DFT results

Calculations on a (0001) film of tantalum disilicide (around 9 Å in thickness) with DFT-LDA yield a work function of 4.26 eV.

Calculations on a sheet of zinc thioaluminate [R3m] (2-layer slab) with revPBE+D3(BJ) (remark: doubtful) yield a work function of 2.82 eV.

With GGA-PBE, we obtain for the (0001) surface of hcp Ag [P63/mmc] (7.2 Å film) a work function of 4.58 eV. In the lab, Ag (Fm-3m) shows a work function of 4.64 eV.

With GGA-PBE, we obtain for a (001) slab of K2NiF4-type Ba2RuO4 [I4/mmm] (film 6.8 angstroms in thickness) a work function of 1.92 eV.

Calculations on the (010) surface of TiGeSi [Imm2] (7.0 Å film) with GGA-PBE yield a work function of 4.27 eV.

With GGA-PBEsol, we obtain for a (110) slab of Hf2TiC3 [I4/mmm] (film 4.5 angstroms in thickness) a work function of 3.39 eV.

With HSE06 hybrid DFT, we obtain for a (0001) slab of trigonal tellurium [P3221] (film 9.9 angstroms in thickness) a work function of 4.77 eV. Measurements on Te (A8, P3121) find a work function of 4.76 eV (photoelectric).

With GGA-PBEsol, we obtain for a (010) slab of PdNi2 [Immm] (film 3.5 angstroms in thickness) a work function of 5.05 eV.

With PW91, we obtain for a (100) slab of CoCuAl2 [Pmn21] (film 8.3 angstroms in thickness) a work function of 4.60 eV.

With GGA-PBE, we obtain for a (11-20) slab of Si2CGe [P3m1] (film 3.4 angstroms in thickness) a work function of 4.39 eV.

Calculations on a sheet of WReO4 with GGA-PBE yield a work function of 5.03 eV.

Calculations on a neutral germanium vacancy defect (Vac_{Ge}) in a sheet of germanium diiodide (36 atoms per supercell) with GGA-PBE yield a work function of 5.97 eV.

With DFT-LDA, we obtain for a (110) slab of chalcopyrite zinc germanium arsenide [I-42d] (film 5.9 angstroms in thickness) a work function of 5.20 eV.

Calculations on a (001) film of AuCu5 (approximately 13 Å thick, {111} in cubic notation, with zinc replacing the outermost copper) with DFT-LDA yield a work function of 4.66 eV.

With GGA-PBEsol, we obtain for the (110) surface of MnCuCdAl [P4mm] (4.0 Å film) a work function of 4.42 eV.

With DFT-LDA, we obtain for a (100) film of WGeSi (about 8 Å thick) a work function of 5.06 eV.

Calculations on a sheet of NiNb2S5 [Cmcm] (thickness 1 layer) with PBE+D3(BJ) yield a work function of 5.57 eV.

Calculations on a (10-10) slab of α-tantalum hemicarbide [P-3m1] (film 5.4 angstroms in thickness) with GGA-PBEsol yield a work function of 3.76 eV.

Calculations on a (100) slab of ThGeTe [I4/mmm] (film 8.3 angstroms in thickness) with GGA-PBEsol (remark: doubtful: the cells may differ in a second way, such as a distortion that only some of them made, so their differences needn't come from the stated change) yield a work function of 4.46 eV.

Calculations on a (010) slab of MnIrSi [Pnma] (film 7.7 angstroms in thickness) with GGA-PBE yield a work function of 4.74 eV.

With PBEsol+D3(BJ), we obtain for the (110) surface of β-brass (CuZn) [Pm-3m] (18.8 Å film) a work function of 4.70 eV.

Calculations on a (11-20) slab of PtNiSi [P3m1] (film 5.8 angstroms in thickness) with r2SCAN+rVV10 yield a work function of 5.01 eV.

With DFT-LDA, we obtain for a (0001) slab of 4H-germanium [P63/mmc] (H-passivated thin film, t = 19.7 Å) a work function of 4.38 eV.

With PBE+D3(BJ), we obtain for a sheet of NbSnS4 [P2/m] (thickness 1 layer) a work function of 5.67 eV.